H adatom on Al/Co-terminated CoAl(110) pre-dosed with Al at 14.3 nm⁻², 0.91 nm² cell by rev-vdW-DF2 => minimum adsorbate–surface H–Al distance 1.60 Å